Within HSE06, Nb8Ir (No. 139) is found to have a density of states within about 0.2 eV of the Fermi level of 0.703 states/eV per atom.
Within r2SCAN, Zn substituting for Al (ZnAl) in Ir7Al (No. 225) (1 in 4) (remark: doubtful) is found to have a density of states within about 0.4 eV of the Fermi level of 0.734 states/eV per atom.
Within r2SCAN, a neutral vacant Zn site (VZn) (site 2 of 5) in CdZn5S5Se (No. 8) (36-atom cell, from the pure elements) is found to have a defect formation energy of 4.37 eV.
Within r2SCAN, a (100)-oriented surface of Y2MnAsO8 (No. 119) (10.6 Å film) is found to have an ionization energy of 6.39 eV.
Within TPSS, a (10-10)-oriented surface of AgAlSe2 (No. 166) (6.4 Å film) is found to have an electron affinity of 4.53 eV.
Within PBE0, Rb2AsP2 (No. 69) is found to have a theoretical widest gap near the Fermi level of 1.873 eV and a theoretical gap between filled and empty levels of 1.873 eV.
A neutral vacant Pb site (VPb) (site 2 of 4) in Mg3Pb5S8 (No. 38) (32-atom cell) was studied in r2SCAN, where its mean outward shift of the defect site's first shell of neighbours equals 0.068 Å and its largest shift of a host atom equals 0.221 Å.
Ni substituting for Mg in MgY2N (P63/mmc) (1 in 8) was studied in PBEsol, where its density of states within about 0.4 eV of the Fermi level equals 0.822 states/eV per atom.
Within r2SCAN+D3(BJ)-ATM+SOC, Pt substituting for Ag (PtAg) (14-fold site) in La4PdAg3 (No. 123) (1 in 12) is found to have a density of states within about 0.4 eV of the Fermi level of 0.872 states/eV per atom.
A (100)-oriented surface of Au9Sn (No. 12) (18.6 Å film) was studied in LDA, where its density of states within about 0.2 eV of the Fermi level equals 0.284 states/eV per atom.
Within r2SCAN+SOC, a neutral Rh-on-Si antisite (RhSi) (9-fold site) in HfRh6Si4 (No. 187) (33-atom cell) is found to have a density of states within about 0.4 eV of the Fermi level of 0.590 states/eV per atom.
Within PBEsol, a (110)-oriented surface of Na2LiCoH6 (No. 225) (7.4 Å film) is found to have an ionization energy of 4.30 eV.